At the HSE06 on r2SCAN geometries level, an In atom (neighbours O at 2.06, 2.07, 2.08 and 2.10 Å; nearest metal Zn at 3.01 Å; 3.78 Å from the defect) at an O vacancy holding one H (charge 0; as H on metal; the missing O was bonded to 1 Ga and 3 Zn; nearest metals Ga at 1.6 Å, Zn at 1.8 Å, Zn at 2.2 Å, Zn at 3.7 Å and Zn at 3.8 Å) in amorphous InGaZnO4 of low density (4.75 g/cm³) (remark: a learned potential made the glass; this form is never the stable one in HSE06) shows a spin-up minus spin-down s-electron count in the atomic PAW sphere of 0.005 electrons, a l = 1 projected spin population in the atom's PAW augmentation sphere of 0.003 electrons and a net spin of d character in the atom's projector augmented-wave sphere of 0.000 electrons.